DFT results

Calculations on the (0001) surface of Sc2ZrN2 in R-3m with r2SCAN+rVV10 yield a surface energy σ of 1.50 J/m².
With r2SCAN meta-GGA, we obtain for the (105) surface of TlCu2Se2 in I4/mmm a surface energy σ of 0.28 J/m².
Calculations on a (001)-oriented surface of K2HgCdF6 in P21/c with r2SCAN+rVV10 yield a surface energy σ of 0.52 J/m².
With r2SCAN meta-GGA, we obtain for a (010)-oriented surface of Lu2Zn6Th2O6S7 in Amm2 a surface energy σ of 0.87 J/m².
With r2SCAN meta-GGA, we obtain for a (010)-oriented surface of Na3YBr6 in P21/c a surface energy σ of 0.19 J/m².
With r2SCAN meta-GGA, we obtain for the (41-1) surface of Ca4Ti3O10 in P21/c a surface energy σ of 1.21 J/m².
Calculations on a (110)-oriented surface of Th4Ru3 in I-43d with r2SCAN meta-GGA (remark: perhaps lowered by a distortion) yield a surface energy σ of 1.14 J/m².
Calculations on a (211)-oriented surface of Ni2ZnGa in Fm-3m (spin polarisation off) with r2SCAN meta-GGA yield a surface energy σ of 1.77 J/m².
With r2SCAN meta-GGA, we obtain for a (0001)-oriented surface of Li4Zn3S5 in R3m (remark: may be polar) a surface energy σ of 0.66 J/m².
With r2SCAN+U, we obtain for the (20-1) surface of Co2O3 in C2/m a surface energy σ of 1.03 J/m².
Calculations on the (11-26) surface of SnTe3 in R-3m with r2SCAN meta-GGA yield a surface energy σ of 0.08 J/m².
With r2SCAN meta-GGA, we obtain for a (021)-oriented surface of LaNiGa7 in Cmcm (spin polarisation off) a surface energy σ of 0.86 J/m².